Computed values

crystal	space group	system	functional	remark	result
HfZr3O8	I-42m	self-trapped electron	r²SCAN	-	trapping energy 0.31 eV; level below conduction band 1.25 eV; distortion energy 0.94 eV
AlN	P42/mnm	Be on Al's site	r2SCAN with HSE06 band edges	further charges may be stable	unpaired electrons (charge 0) 1; unpaired electrons (charge -1) 0.00